Computed values

crystal	space group	case	functional	remark	result
Ti$_{3}$Pt	P6$_{3}$/mmc, no. 194	-	PBEsol	-	N(E) within ~0.2 eV of E$_{F}$ 1.280 states/eV per atom
BaSn$_{2}$O$_{3}$	C2/c, no. 15	+2.25% shear deformation between [001] and [010]	r2SCAN	-	minimum optical phonon frequency ω$_{min}$ at the Γ point (imaginary modes negative) 36.93 cm-1; mean clamped-ion dielectric constant 5.401; orientationally averaged refractive index in the long-wavelength limit 2.324
InAsO$_{4}$ (indium arsenate)	I4$_{1}$/a, no. 88	-	LDA	without LO-TO splitting	highest Γ-point phonon frequency 795 cm-1
Co$_{2}$Fe$_{3}$	C2/m, no. 12	-	optB88-vdW	-	N(E) within ~0.2 eV of E$_{F}$ 0.844 states/eV per atom; spin polarisation in the vicinity of the Fermi level -60.85 %; largest atomic spin magnetic moment 2.547 μB
SrTiF6	R-3m	-	mTASK	-	theoretical VBM–CBM gap 6.02 eV
CsRbCdZrO$_{4}$	I$\bar{4}$, no. 82	-	r2SCAN	-	ω$_{max}$(Γ) of the simulation cell 741.0 cm-1
Zr$_{4}$V$_{2}$C$_{3}$	P31m, no. 157	-	optB88-vdW	-	ΔE$_{f}$ -0.50 eV per atom
Ge2Sn7C	R3m	-	PET-OMat-S (machine-learned potential)	-	C$_{44}$ 18.28 GPa; Hill-averaged Poisson ratio 0.302; Vickers hardness predicted by an empirical model 2.949 GPa; longitudinal wave velocity of the polycrystalline aggregate 3.543 km s⁻¹; v$_{t}$ (polycrystal) 1.886 km s⁻¹; Debye temperature from elastic constants 202.2 K